1. 180° domain wall of (100) orientation in HfO₂ in its polar orthorhombic Pca2_1 structure, tetragonal pattern unchanged across the wall, polar layers lined up, nonpolar axes a and b strained by 0% and +1.5%, respectively: r2SCAN+rVV10 lav(Hf), domain interior 2.150 angstrom, average hafnium bond length at the domain wall 2.145 angstrom, d_mean(Hf) at the domain-wall-motion transition state 2.157 angstrom
2. brookite TiO2 with 5 Hf for Ti in 8 formula units, one quasi-random cell, stress-free, space group P1: r2SCAN+rVV10 (remark: not checked against measurements; the brookite cell's phonons weren't tested) average bond length dav of Hf 2.070 angstrom, effective coordination number (ECN) of hafnium 5.9, average bond length dav of Ti 1.962 angstrom, effective coordination number (ECN) of titanium 5.8
3. 180° domain wall of (010) orientation in Hf₀.₅Zr₀.₅O₂ in its polar orthorhombic Pca2_1 structure, with the tetragonal pattern kept and the polar layers in register, cations ordered in planes that alternate along c, at -1% biaxial strain across the polar axis: r2SCAN+rVV10 lav(Hf), domain interior 2.135 angstrom, lav(Zr), domain interior 2.150 angstrom, average hafnium bond length at the domain wall 2.147 angstrom, average zirconium bond length at the domain wall 2.172 angstrom, d_mean(Hf) at the domain-wall-motion transition state 2.175 angstrom, d_mean(Zr) at the domain-wall-motion transition state 2.189 angstrom
4. a (001) superlattice of perovskite SrTiO3 and CaHfO3, 1 and 1 cation planes in turn, stress-free, space group Pc: r2SCAN+rVV10 (remark: not checked against measurements) average bond length dav of Hf 2.063 angstrom, shortest Hf–X bond (X = any bonded atom) 2.037 angstrom, effective coordination number (ECN) of hafnium 6, maximum displacement of hafnium atoms from their ideal sites 0.06 angstrom, maximum displacement of oxygen atoms from their ideal sites 0.61 angstrom
5. 180° domain wall of (010) orientation in Hf₀.₉₂₉La₀.₀₃₆Ta₀.₀₃₆O₂ in its polar orthorhombic Pca2_1 structure, Pbca-type wall with reversal of the tetragonal pattern, polar layer facing polar layer, one random supercell of 168 sites: r2SCAN+rVV10 lav(Hf), domain interior 2.148 angstrom, lav(La), domain interior 2.383 angstrom, lav(Ta), domain interior 2.069 angstrom, average hafnium bond length at the domain wall 2.144 angstrom